DFT results

At the r²SCAN level, the Ag 3d core level of Ag2O3 (Fdd2, no. 43) (reference: silver, in space group 225) shows a VBM-referenced binding energy (BE) of 367.70 eV, a core-level shift of -0.60 eV, an initial-state component of the XPS chemical shift of -0.34 eV and a screening contribution to the core-level shift of -0.26 eV.
At the HSE06 level, the W 4f7/2 core level of 2H-WS2 (P63/mmc, no. 194) shows a VBM-referenced binding energy (BE) of 32.31 eV.
At the HSE06 level, the P 2p3/2 core level of zinc-blende BP (F-43m) shows a VBM-referenced binding energy (BE) of 129.15 eV.
At the HSE06 level, the Ca 2p3/2 core level of Ca3MgO4 (Pmmm) shows a VBM-referenced binding energy (BE) of 342.06 eV.